optB88-vdW//rev-vdW-DF2 gives the reaction Ru(dmbd)(CO)3* → Ru(CH3C(CH)C(CH2)CH3)(CO)3* + H* on Ru(0001) precovered with 3.8 CO per nm² (1.59 nm² cell, dmbd: 2,3-dimethylbutadiene) (remark: the same calculation in rev-vdW-DF2 missed its lab check on clean surfaces' barriers; a ligand is bound by another atom than usual; an adsorbed state may be short-lived) an Ea from the adsorbed reactant of 0.40 eV.
RPBE//rev-vdW-DF2 gives the surface reaction CH3OH_ads → CH3O_ads + H_ads on Mo(110) with 2.9 × 10¹⁴ cm⁻² of preadsorbed (CH3)3CN (lateral cell area: 1.75 nm²) (remark: the reactant is unbound in this method, so this means little) an Ea from the adsorbed reactant of 0.29 eV.